Calculated properties

formula  space group  case  observed  method  remark  theoretical band gap E_g [eV]
MnFeCo6  Cmmm  -  -  BEEF-vdW  -  0.00
Pb₃O₄  No. 55  at a pressure of 9 GPa  Pb3O4 (red lead, P42/mbc) at ambient pressure: band gap 2.25 eV  PBEsol  -  0.71
Zr3Co3Zn2Hg  Ama2  Pm order with 67% unlike pairs  -  HSE06  -  0.00
Sr3CaO12  C2  +3.6% shear strain between [010] and [001]  -  r2SCAN  -  2.87
ZrIn₄Te₄  No. 2  -1% [001] uniaxial strain  -  HSE06  -  0.00
Cd₄GeTe₅  No. 166  -  -  LDA  -  0.00
ordered CuGa₀.₅Al₀.₅Se₂  No. 39  -  CuGa0.5Al0.5Se2 (alloy): band gap 2.21 eV (single crystal, 10 K, from A exciton series, wavelength-modulated reflectivity)  AM05+U  doubtful: the gap is so narrow that the bands may be crossed or inverted  0.10
ordered Mg₀.₅Cd₀.₅S₀.₇₅Se₀.₂₅  No. 123  -  -  HSE06  -  0.89
Cd₂MgCaBa₂Sb₂As₂  No. 8  -  -  HSE06  -  0.83
VMnInF₆  No. 149  -1.2% [11-20] uniaxial strain  -  GW (G₀W₀@HSE06)  -  5.78
CrP₂Se₆  No. 146  (0001) plane strained biaxially by +3%, remaining dimensions unchanged  -  HSE06  -  0.00
Sr4Sn3O10  I4/mmm  +1.6% biaxial strain in the (100) plane  -  r2SCAN+rVV10  -  2.35
BaYCuNiO5  P4mm  -  -  PBEsol+SOC  -  0.00
Re₃S₄Te₂  No. 156  -  -  HSE06+D3(BJ)  -  0.00
Sn2SSeTe2  P3m1  -  -  N12-SX  -  0.00
Al₅CuNi₂  No. 44  at the lattice parameters of Ni₂AgAl₅  -  AM05  -  0.00